According to PBEsol, Pu2InSi (P4/mmm) (remark: not the ground state) has a calculated E_gap of 0.00 eV.